Simulation summary

Calculations on RuO₄/Pd(111), clean surface (molecular adsorbate, areal density 0.95 nm⁻²) with vdW-DF2 yield a shortest O-Pd bond length between adsorbate and surface of 2.12 angstrom.